First-principles data

| Formula | Case | Theory | Result |
|---|---|---|---|
| wz-AlN with a cation-site Sc concentration of 16.7% | (0001) film at 0% biaxial strain, one quasi-random Al40Sc8N48 cell | r2SCAN+rVV10 | effective coordination number (ECN) of Al 4.0; mean bond length of aluminum atoms 1.898 Å; effective coordination number (ECN) of Sc 4.0; mean bond length of scandium atoms 2.064 Å; effective coordination number (ECN) of N 3.9; mean bond length of nitrogen atoms 1.915 Å |
| Gd-doped rocksalt Al$_{0.83}$Sc$_{0.17}$N with 16.7% of the cation sites substituted | stress-free, one quasi-random Al32Sc8Gd8N48 cell | r2SCAN+rVV10 | effective coordination number (ECN) of Al 5.3; mean bond length of aluminum atoms 2.057 Å; effective coordination number (ECN) of Sc 5.7; mean bond length of scandium atoms 2.194 Å; effective coordination number (ECN) of Gd 5.8; mean bond length of gadolinium atoms 2.329 Å |